crystal  system  functional  remark  result
reaction Rh(acac)(cod)* → Rh(acac)* + cod* on Rh(111) precovered with 2.5 CH3 per nm²  1.57 nm² cell, acac: acetylacetonate, cod: 1,5-cyclooctadiene  r2SCAN+rVV10//rev-vdW-DF2  the same calculation in rev-vdW-DF2 missed its lab check on clean surfaces' barriers; the layer rearranges into a higher form than its reference, and a lower one may exist; the search may have missed a lower arrangement of the layer; DFT didn't follow the whole path; the slab's lower magnetic state isn't used  energy barrier for the surface reaction from the adsorbed initial state 1.70 eV
the reaction MoO(OH)Cl2* → MoO2Cl2* + H* on Si-terminated tetragonal MoSi2(112)  -  rev-vdW-DF2  this method missed its lab check  energy barrier for the surface reaction from the adsorbed initial state 1.30 eV
surface decomposition of Mo(CH₂CHCCH₂)* to Mo* + CH₂CHCCH₂* over Mo(110)  -  RPBE//rev-vdW-DF2  a bond is so stretched that an adsorbate may be little more than its pieces  energy barrier for the surface reaction from the adsorbed initial state 0.19 eV
*CHCHCCH → *CHCCHC + *H over Ru(101̄1)  -  optB88-vdW//rev-vdW-DF2  the same calculation in rev-vdW-DF2 missed its lab check  energy barrier for the surface reaction from the adsorbed initial state 0.54 eV
H₂O(ads) → OH(ads) + H(ads) on Si-terminated NbSi₂(101̄2)  -  r2SCAN+rVV10//rev-vdW-DF2  the same calculation in rev-vdW-DF2 missed its lab check; a lower path, on which other bonds change too, may exist  energy barrier for the surface reaction from the adsorbed initial state 0.62 eV; apparent activation barrier, referenced to the gas-phase reactant 0.07 eV
CH₃CO* dissociation into CH₃* and CO* on Ir(211)  -  r2SCAN+rVV10//rev-vdW-DF2  the same calculation in rev-vdW-DF2 missed its lab check  energy barrier for the surface reaction from the adsorbed initial state 0.89 eV
the reaction Ni(CH2CHCH2)(CH2CHCH)* → Ni(CH2CHCH2)* + CH2CHCH* on Ni(111)  -  optB88-vdW//rev-vdW-DF2  the same calculation in rev-vdW-DF2 missed its lab check; the saddle has no imaginary mode on a rigid slab  energy barrier for the surface reaction from the adsorbed initial state 0.52 eV
*AlHCl₂ → *AlHCl + *Cl over W(110)  -  r2SCAN+rVV10//rev-vdW-DF2  the same calculation in rev-vdW-DF2 missed its lab check  energy barrier for the surface reaction from the adsorbed initial state 0.01 eV; apparent activation barrier, referenced to the gas-phase reactant -3.37 eV
the reaction PF* → F* + P* on Al/Ir-terminated IrAl(110)  -  optB88-vdW//rev-vdW-DF2  the same calculation in rev-vdW-DF2 missed its lab check; an adsorbate has partly split; the saddle has no imaginary mode on a rigid slab; the saddle is mainly another motion than the bond's breaking  energy barrier for the surface reaction from the adsorbed initial state 0.21 eV
the reaction Ti(N(CH3)2)2Cl2* → Ti(N(CH3)2)2Cl* + Cl* on Si-terminated C54-TiSi2(111)  -  RPBE//rev-vdW-DF2  the reactant is unbound in this method, so this means little  energy barrier for the surface reaction from the adsorbed initial state 0.91 eV
cleavage of hydrogen from surface-bound AlH₃I, with AlH₂I and H both staying adsorbed, on θ-CuAl₂(001) terminated by aluminum  -  optB88-vdW//rev-vdW-DF2  the same calculation in rev-vdW-DF2 missed its lab check  energy barrier for the surface reaction from the adsorbed initial state 0.60 eV
Cu–Cl bond cleavage in adsorbed CuCl on Cu(111), leaving Cu* and Cl*  -  RPBE//rev-vdW-DF2  it probably has a faster way to split  energy barrier for the surface reaction from the adsorbed initial state 0.24 eV; apparent activation barrier, referenced to the gas-phase reactant -1.44 eV